Computed values

GGA-PBE run on cubic diamond (C), 12 GPa (remark: without LO-TO splitting) finished: highest-frequency Γ mode without LO–TO splitting = 1327 cm-1 [measured: C (diamond, Fd-3m) at ambient pressure: highest zone-centre phonon = 1332 cm⁻¹ (single crystal, Raman)]